{"compound": "3-hexyne adsorbed on Si(100)-(2×1), with one OH and one H on each dimer, and every OH on the same side of the row", "system": "coverage 0.85 per nm², reacted: 2 of its C on 1 Si, inserted into a surface bond, and in the surface 1 Si-Si bond opened", "method": "RPBE-D3//r2SCAN+rVV10", "remark": "not checked against measurements; other products may be lower", "adsorption energy of the reacted state relative to the gas-phase molecule (negative if exothermic) [eV]": -1.62}
{"compound": "NH2 on Ge(100)(2×1) with a single OH and a single H on each dimer, the OH groups aligned on one side of the row", "system": "coverage 0.78 per nm², reacted: NH3 (with H from the surface, unbound)", "method": "r2SCAN+rVV10", "remark": "not checked against measurements; other products may be lower", "adsorption energy of the reacted state relative to the gas-phase molecule (negative if exothermic) [eV]": -2.32}
{"compound": "AlMe3 adsorbed on α-cristobalite SiO2(101) with 4.9 Cl per nm²", "system": "coverage 0.61 per nm², reacted: split into AlC2H6Cl (with Cl from the surface, unbound) and CH3 (on Si), 1 Al-C bond opened", "method": "rev-vdW-DF2//r2SCAN+rVV10", "remark": "not checked against measurements; counts from the monomer, though the vapour can be largely dimers; other products may be lower", "adsorption energy of the reacted state relative to the gas-phase molecule (negative if exothermic) [eV]": -1.39}
{"compound": "ZrCl4 on the bare (110) surface of rutile TiO2", "system": "coverage 0.87 per nm², reacted: split into ZrCl3 (on O and Ti) and Cl (on Ti), 1 Zr-Cl bond opened", "method": "rev-vdW-DF2//r2SCAN+rVV10", "remark": "not checked against measurements; depends on the slab's thickness; other products may be lower", "adsorption energy of the reacted state relative to the gas-phase molecule (negative if exothermic) [eV]": -2.65}
{"compound": "Si2Cl6 adsorbed on bare monoclinic HfO2(-111)", "system": "coverage 0.76 per nm², reacted: split into Si2Cl4 (on Hf and O) and 2 × Cl (on Hf), 2 Si-Cl bonds opened", "method": "rev-vdW-DF2//r2SCAN+rVV10", "remark": "not checked against measurements; other products may be lower", "adsorption energy of the reacted state relative to the gas-phase molecule (negative if exothermic) [eV]": -3.54}
{"compound": "Mo(C6H6)2 adsorbate on the clean (0001) surface of ruthenium", "system": "coverage 0.99 per nm², reacted: split into MoC12H10 (on Ru) and 2 × H (on Ru), 2 Mo-C and 2 C-H bonds opened", "method": "rev-vdW-DF2", "remark": "the same calculation in r2SCAN+rVV10 missed its lab check; other products may be lower", "adsorption energy of the reacted state relative to the gas-phase molecule (negative if exothermic) [eV]": -3.47}